Calculated properties

crystal & symmetry & experiment & method & result \\
\hline
BaGa$_{2}$I$_{6}$ & R3 & - & r2SCAN+rVV10 & mass per unit volume 4.41 g/cm3; ΔE vs. competing phases 5 meV/atom; E$_{coh}$ 2.92 eV atom⁻¹ \\
SmP3O9 & C2221 & - & r2SCAN+rVV10 & mass per unit volume 3.82 g/cm3; ΔE vs. competing phases -8 meV/atom \\
Ho$_{2}$SnI$_{2}$ & R$\bar{3}$m & - & r2SCAN+rVV10 & mass per unit volume 6.77 g/cm3; ΔE vs. competing phases -12 meV/atom \\
Sc$_{3}$Ti$_{5}$N$_{8}$ & R$\bar{3}$m & - & r2SCAN meta-GGA & mass per unit volume 5.01 g/cm3; ΔE vs. competing phases 8 meV/atom; E$_{coh}$ 6.64 eV atom⁻¹; total density of states (TDOS) at E$_{F}$ 0.36 per eV per atom \\
ZnVO(SeO$_{3}$)$_{2}$ & P2$_{1}$/c & ZnVO(SeO3)2 (monoclinic): density = 4.131 g/cm³ (calculated from cell, X-ray) & r2SCAN+U & mass per unit volume 4.13 g/cm3; ΔE vs. competing phases -7 meV/atom \\
V5Mn4Ru & P4/mmm & - & r2SCAN meta-GGA & mass per unit volume 7.19 g/cm3; ΔE vs. competing phases 10 meV/atom; E$_{coh}$ 4.50 eV atom⁻¹; total density of states (TDOS) at E$_{F}$ 0.63 per eV per atom \\
Y4Ag3In & R-3m & - & r2SCAN meta-GGA & mass per unit volume 6.71 g/cm3; ΔE vs. competing phases 7 meV/atom; total density of states (TDOS) at E$_{F}$ 0.71 per eV per atom \\
PrAuCd & P$\bar{6}$2m & - & r2SCAN meta-GGA & mass per unit volume 10.18 g/cm3; ΔE vs. competing phases -39 meV/atom; total density of states (TDOS) at E$_{F}$ 0.78 per eV per atom \\
Ba$_{2}$MnTe$_{3}$ & Pnma & - & r2SCAN+rVV10 & mass per unit volume 5.43 g/cm3; ΔE vs. competing phases -19 meV/atom; E$_{coh}$ 4.19 eV atom⁻¹ \\
ordered ScMg$_{0.5}$Hg$_{0.5}$ & Fm$\bar{3}$m & - & r2SCAN+rVV10 & mass per unit volume 6.05 g/cm3; ΔE vs. competing phases 59 meV/atom; E$_{coh}$ 3.03 eV atom⁻¹; total density of states (TDOS) at E$_{F}$ 0.72 per eV per atom \\
CdZnSeS & R3m & - & r2SCAN meta-GGA & mass per unit volume 5.00 g/cm3; ΔE vs. competing phases 86 meV/atom; E$_{coh}$ 2.79 eV atom⁻¹ \\
NaBaSbS$_{3}$ & P2$_{1}$/c & - & r2SCAN meta-GGA & mass per unit volume 3.79 g/cm3; ΔE vs. competing phases -19 meV/atom; E$_{coh}$ 3.79 eV atom⁻¹ \\
GaSnBi & Pnma & - & r2SCAN+rVV10 & mass per unit volume 8.13 g/cm3; ΔE vs. competing phases 158 meV/atom; E$_{coh}$ 2.86 eV atom⁻¹; total density of states (TDOS) at E$_{F}$ 0.48 per eV per atom \\
SmPd2Ga & Pnma & - & r2SCAN meta-GGA & mass per unit volume 9.60 g/cm3; ΔE vs. competing phases -19 meV/atom; total density of states (TDOS) at E$_{F}$ 0.48 per eV per atom \\
NaZnGe & Imm2 & - & r2SCAN meta-GGA & mass per unit volume 4.61 g/cm3; ΔE vs. competing phases 21 meV/atom; E$_{coh}$ 2.29 eV atom⁻¹; total density of states (TDOS) at E$_{F}$ 0.26 per eV per atom \\
Hf$_{2}$Ga$_{3}$ & Fdd2 & - & r2SCAN meta-GGA & mass per unit volume 10.85 g/cm3; ΔE vs. competing phases -18 meV/atom; E$_{coh}$ 4.84 eV atom⁻¹; total density of states (TDOS) at E$_{F}$ 0.42 per eV per atom \\